r2SCAN0 gives SiB6 [Pm-3m] a ΔE_f of 0.53 eV/atom. Experiment gives SiB6 (phase not stated) a formation enthalpy of -122 kJ/mol. RPBE predicts that vysotskite (PdS) [P4_2/m] has a ΔE_f of -0.30 eV/atom. Measurements on it find a formation enthalpy of -77 kJ/mol (tetragonal).